- Co monomer on Al(111) with a quarter of the first-layer atoms replaced by Ag: transition-state theory on r²SCAN+rVV10 (remark: not checked against measurements; a lower site may have been missed; the adatom is metastable, as it's lower once it enters or rearranges the surface; functionals disagree on its spin; the added element's arrangement is assumed) single-path hopping rate in the most favorable direction at 25 °C 3e+06 s⁻¹, single-path hopping rate in the most favorable direction at 100 °C 4.9e+07 s⁻¹, single-path hopping rate in the most favorable direction at 250 °C 1.2e+09 s⁻¹, single-path hopping rate in the most favorable direction at 400 °C 7.1e+09 s⁻¹
- B monomer on Ag(100): transition-state theory on PBEsol (remark: the same calculation in r2SCAN+rVV10 missed its lab check on barriers; the saddle lies beneath the surface; the prefactor is assumed, and may be tenfold off) single-path hopping rate in the most favorable direction at 25 °C 5.1e-07 s⁻¹, single-path hopping rate in the most favorable direction at 100 °C 0.0044 s⁻¹, single-path hopping rate in the most favorable direction at 250 °C 140 s⁻¹, single-path hopping rate in the most favorable direction at 400 °C 49000 s⁻¹
- a single Rh adatom on Zr(0001): transition-state theory on PBEsol (remark: the same calculation in r2SCAN+rVV10 missed its lab check on barriers; the adatom is metastable, as it's lower once it enters or rearranges the surface) single-path hopping rate in the most favorable direction at 25 °C 210000 s⁻¹, single-path hopping rate in the most favorable direction at 100 °C 5.7e+06 s⁻¹, single-path hopping rate in the most favorable direction at 250 °C 2.5e+08 s⁻¹, single-path hopping rate in the most favorable direction at 400 °C 2e+09 s⁻¹